Calculated properties

Within r2SCAN meta-GGA, orthorhombic Sn4Pt4Sc3 (Immm) is found to have a reflectance at a wavelength of 450 nm of 49 %, a reflectance at a wavelength of 550 nm of 48 %, a reflectance at a wavelength of 633 nm of 50 % and a reflectance at a wavelength of 650 nm of 51 %.
tetragonal Co2TbSi2 (I4/mmm) was studied in r2SCAN meta-GGA, where its reflectance at a wavelength of 450 nm equals 42 %, its reflectance at a wavelength of 550 nm equals 42 %, its reflectance at a wavelength of 633 nm equals 48 % and its reflectance at a wavelength of 650 nm equals 49 %.
Within r2SCAN+rVV10, monoclinic SrSbAs (Cm) is found to have a reflectance at a wavelength of 450 nm of 46 %, a reflectance at a wavelength of 550 nm of 40 %, a reflectance at a wavelength of 633 nm of 39 % and a reflectance at a wavelength of 650 nm of 39 %.
Within r2SCAN meta-GGA, tetragonal In4La3Sr (P4/mmm) is found to have a reflectance at a wavelength of 450 nm of 58 %, a reflectance at a wavelength of 550 nm of 65 %, a reflectance at a wavelength of 633 nm of 62 % and a reflectance at a wavelength of 650 nm of 61 %.
Within r2SCAN meta-GGA, orthorhombic In5Sb (Cmmm) is found to have a reflectance at a wavelength of 450 nm of 85 %, a reflectance at a wavelength of 550 nm of 86 %, a reflectance at a wavelength of 633 nm of 85 % and a reflectance at a wavelength of 650 nm of 85 %.
Within r2SCAN meta-GGA, orthorhombic GaAu8Ag4 (Pmm2) is found to have a reflectance at a wavelength of 450 nm of 53 %, a reflectance at a wavelength of 550 nm of 84 %, a reflectance at a wavelength of 633 nm of 88 % and a reflectance at a wavelength of 650 nm of 88 %.
Within r2SCAN meta-GGA, YZn10Ga2 (Fmmm) is found to have a reflectance at a wavelength of 450 nm of 74 %, a reflectance at a wavelength of 550 nm of 73 %, a reflectance at a wavelength of 633 nm of 70 % and a reflectance at a wavelength of 650 nm of 70 %.
rhombohedral SbAs (R3m) was studied in r2SCAN+rVV10, where its reflectance at a wavelength of 450 nm equals 72 %, its reflectance at a wavelength of 550 nm equals 64 %, its reflectance at a wavelength of 633 nm equals 63 % and its reflectance at a wavelength of 650 nm equals 63 %.
rhombohedral Al6ZnAg12 (R-3) was studied in r2SCAN meta-GGA, where its reflectance at a wavelength of 450 nm equals 69 %, its reflectance at a wavelength of 550 nm equals 72 %, its reflectance at a wavelength of 633 nm equals 74 % and its reflectance at a wavelength of 650 nm equals 74 %.
Mg6Ir11B6 (Pmmm) was studied in r2SCAN meta-GGA, where its reflectance at a wavelength of 450 nm equals 42 %, its reflectance at a wavelength of 550 nm equals 47 %, its reflectance at a wavelength of 633 nm equals 49 % and its reflectance at a wavelength of 650 nm equals 49 %.
Within r2SCAN meta-GGA, CaPt2ZnSi2 (P-3m1) is found to have a reflectance at a wavelength of 450 nm of 46 %, a reflectance at a wavelength of 550 nm of 58 %, a reflectance at a wavelength of 633 nm of 63 % and a reflectance at a wavelength of 650 nm of 64 %.
TaRuRhGa (I-4m2) was studied in r2SCAN meta-GGA, where its reflectance at a wavelength of 450 nm equals 52 %, its reflectance at a wavelength of 550 nm equals 50 %, its reflectance at a wavelength of 633 nm equals 48 % and its reflectance at a wavelength of 650 nm equals 48 %.